Calculated properties

| Crystal | Case | Functional | Si–H–Si valence angle [°] |
|---|---|---|---|
| zircon-type HfO4Si | complex of a hydrogen interstitial and a hydrogen interstitial (H_{i}–H_{i}), charge -2, C2 symmetry, atom: one of the defect's two H, with 2 Si as neighbours | r2SCAN meta-GGA | 161 |